First-principles data

HSE06+D3(BJ) run on Re4S5Se3 in P3m1 finished: atomic volume = 16.9 Å3/atom